Calculated properties

(110)-oriented BaTiO3/CaTiO3 perovskite superlattice, alternating 1 and 1 cation planes, zero stress by DFT (LDA) (remark: not checked against measurements; functionals give different forms of the perovskite cell) → energy relative to 0.5 perovskite BaTiO3 + 0.5 perovskite CaTiO3 203.9 meV per formula unit